Zn$_{2}$SiF$_{8}$ [No. 12], fluorine-site oxygen (O$_{\mathrm{F}}$) (2-fold site), 1-in-24 replacement by r²SCAN (remark: doubtful: it includes the strain energy of another functional's geometry) → substitution energy 3.61 eV
TiAu$_{2}$ [No. 139], gold-site rhodium (Rh$_{\mathrm{Au}}$), 1-in-18 replacement by r²SCAN → substitution energy -0.71 eV
HfSn$_{2}$S$_{2}$Se$_{4}$ [No. 156], sulfur-site chlorine (Cl$_{\mathrm{S}}$) (next to 3 Hf), 1-in-8 replacement by optB86b-vdW (remark: doubtful: it includes the strain energy of another functional's geometry) → substitution energy -0.05 eV
Ga$_{4}$P$_{2}$AsSb [No. 17], arsenic-site tin (Sn$_{\mathrm{As}}$), 1-in-4 replacement by r2SCAN+D3(BJ) → substitution energy 1.92 eV
Hf$_{2}$InN [No. 194], hafnium-site niobium (Nb$_{\mathrm{Hf}}$), 1-in-16 replacement by r2SCAN+SOC (remark: doubtful: it includes the strain energy of another functional's geometry) → substitution energy 0.84 eV
ZnSiO3 [Ibam], Sb substituting for Si, 1 in 12 by r²SCAN → substitution energy 5.82 eV
H$_{4}$MnAs$_{3}$NS$_{6}$ [No. 146], nitrogen-site carbon (C$_{\mathrm{N}}$), 1-in-4 replacement by r²SCAN → substitution energy 1.92 eV
CaV$_{2}$O$_{5}$ [No. 59], vanadium-site iridium (Ir$_{\mathrm{V}}$), 1-in-8 replacement by mBEEF (remark: doubtful: it includes the strain energy of another functional's geometry) → substitution energy 8.07 eV
LuAuIn [No. 157], gold-site cadmium (Cd$_{\mathrm{Au}}$) (next to 3 In and 6 Lu), 1-in-9 replacement by r2SCAN+SOC (remark: doubtful: it includes the strain energy of another functional's geometry) → substitution energy 1.44 eV
HfTiSe$_{2}$Te$_{2}$ [No. 156], tellurium-site bismuth (Bi$_{\mathrm{Te}}$) (site 2 of 4), 1-in-12 replacement by r2SCAN+D3(BJ) → substitution energy 1.35 eV
RuCu$_{2}$Al$_{6}$ [No. 164], copper-site lithium (Li$_{\mathrm{Cu}}$), 1-in-8 replacement by PBEsol → substitution energy 1.17 eV
HfAuIn [No. 216], gold-site cadmium (Cd$_{\mathrm{Au}}$), 1-in-16 replacement by r²SCAN (remark: doubtful) → substitution energy 2.34 eV